| Crystal | Space group | Case | Method | Remark | E_surf [J/m^2] |
|---|---|---|---|---|---|
| Ga₂Al₃P₃As₂ | #8 | (010) surface plane, 7.8 Å slab | PET-OMAD-S (machine-learned potential) | - | 0.85 |
| ZnHfO₃ | #161 | (112̄0) surface plane, 10.6 Å slab | GGA-PBEsol | - | 1.46 |
| antifluorite Mg₂Ge | #225 | (111) surface plane, 11.0 Å slab | GGA-PBEsol | - | 0.64 |
| C49 TiSi₂ | - | (001) surface plane, 7.2 Å slab | GGA-PBEsol | doubtful: it includes the strain energy of another functional's geometry | 1.94 |
| monoclinic CoGe | - | (100) surface plane, 17.1 Å slab | PET-OMat-S (machine-learned potential) | - | 1.66 |
| ScSn3 | P63/mmc | (0001) surface, 8.4 Å film | GGA-PBEsol | - | 0.47 |
| CoTi | #221 | (110) surface plane, 16.6 Å slab | PET-OMat-S (machine-learned potential) | - | 1.71 |
| FeSb | #194 | (112̄0) surface plane, 4.0 Å slab | PET-OMat-S (machine-learned potential) | - | 0.88 |